| Formula | Space group | Case | Functional | Remark | Work function [eV] |
|---|---|---|---|---|---|
| NaFeP(100) slab | P4/nmm | thickness t = 11.3 Å | DFT-HSE06 | doubtful | 3.59 |
| Cs<sub>2</sub>NaTiCl<sub>6</sub> | - | (110)-oriented slab, about 11 Å thick, with fluorine in place of the outermost chlorine | DFT-PBEsol | - | 3.21 |